First-principles data

Compound & Symmetry & Method & n(Ba 5p) per atom summed over filled states & Occupied Ba 5p band center relative to the valence band maximum [eV] & n(La 5d) per atom summed over filled states & Occupied La 5d band center relative to the valence band maximum [eV] & n(La 4f) per atom summed over filled states & Occupied La 4f band center relative to the valence band maximum [eV] \\
\hline
BaCdLa2O5 & I4/mcm & r2SCAN & 5.9 & -11.59 & 1.2 & -2.19 & 0.2 & -1.34 \\